DFT results

zinc blende GaN co-doped with 4.17% Sr and 4.17% Sn on the cation sites, zero stress, one Ga44Sr2Sn2N48 special quasirandom structure (SQS) / HSE06 on r2SCAN+rVV10 geometries (remark: this method missed its lab check) / computed electronic band gap (counting any defect levels) 2.01 eV
polar orthorhombic HfO2 (space group 29) with cation-site Ca at 6.25% and compensating O vacancies on 3.12% of the O sublattice, (111) film biaxially strained by -2%, one Hf30Ca2O62 SQS, P reversal in 32 f.u., lowest path found, path unconstrained / HSE06 on r2SCAN+rVV10 geometries / computed electronic band gap (at the transition state) 5.46 eV
m-Hf0.5Zr0.5O2 (space group P21/c) with substitutional Gd at 6.25% and Ge at 3.12% of cation sites plus charge-compensating vacancies at 1.56% of O sites, zero stress, one Zr15Hf14Gd2GeO63 special quasirandom structure (SQS) / HSE06 hybrid DFT (remark: not checked against measurements; 4f levels left out) / computed electronic band gap (counting any defect levels) 5.40 eV
(In, Nb) co-doped SrTiO3 perovskite (1 In and 1 Nb on Ti sites per 8 f.u.), energetically preferred among sampled configurations, mechanically free, P1 structure / DFT (PBEsol) (remark: not checked against measurements) / computed electronic band gap 2.01 eV
Si- and Ti-codoped o-HfO2 (Pca2₁), Si at 3.12% and Ti at 3.12% of the cation sublattice, fully relaxed, one Hf30SiTiO64 SQS, uniform switching through the tetragonal P4_2/nmc structure / HSE06 on r2SCAN+rVV10 geometries (remark: the tetragonal structure is distorted) / computed electronic band gap (at the transition state) 4.91 eV
GaN with dual cation substitution by Zn (8.33%) and Zr (8.33%) in the layered-hexagonal (h-BN-type) phase, layers held planar, -2% biaxial strain relative to the wurtzite phase's (0001) plane, one Ga40Zn4Zr4N48 SQS cell / r2SCAN meta-GGA (remark: the same calculation in HSE06 missed its lab check) / computed electronic band gap (counting any defect levels) 2.02 eV
m-phase HfO2 (P21/c) containing yttrium at 3.12% and phosphorus at 3.12% of all cations, zero stress, one Hf30YPO64 special quasirandom structure (SQS) / HSE06 hybrid DFT (remark: not checked against measurements) / computed electronic band gap (counting any defect levels) 5.84 eV
monoclinic (P21/c) HfO2 with K on 6.25% of the cation sites and compensating vacancies on 4.69% of the O sites, stress-free, one quasi-random Hf30K2O61 cell / HSE06 hybrid DFT (remark: not checked against measurements) / computed electronic band gap (counting any defect levels) 5.30 eV
(Mg, Nb) co-doped BaTiO3 perovskite (1 Mg and 2 Nb on Ti sites per 8 f.u.), energetically most favorable arrangement found, stress-free monoclinic cell (Cm) / HSE06 on r2SCAN+rVV10 geometries (remark: not checked against measurements) / computed electronic band gap 3.61 eV
a bilayer of α-In2Se3-type Al2Te3 (fourfold side down) on α-In2Se3-type Al2Te3 (fourfold side up) in AcBbA BaAcB stacking, sites lettered from the bottom, anions in capitals / rev-vdW-DF2 with spin-orbit coupling (remark: not checked against measurements) / computed electronic band gap 0.71 eV
bilayer of WSiGeN4 (N-Si-N-W-N-Ge-N from the bottom) on MoSi2N4 in AbBcBbA CaAbAaC stacking, site order bottom to top, uppercase = anion, coherently strained layers / optB86b-vdW (remark: not checked against measurements) / computed electronic band gap 1.20 eV
rock-salt MgO with 1 Hf on Mg sites and 1 Mg vacancy in a 16-formula-unit supercell, lowest-energy config. found, stress = 0, SG I4/mmm / HSE06 on r2SCAN+rVV10 geometries (remark: not checked against measurements) / computed electronic band gap 6.46 eV